Simulation summary

Crystal & Space group & System & Method & Remark & Near-Fermi-level density of states (DOS, window half-width ≈ 0.4 eV) [states/eV per atom] \\
\hline
LaYAgCu & P4mm & Cd substituting for Cu, 1 in 8 & HSE06 & - & 0.672 \\
SnSbAs$_{2}$ & R3m & Cd on the Sb site, 1 in 7 & LDA & doubtful: the average over energy may be far from the value at the Fermi level itself, and can even change the other way & 0.396 \\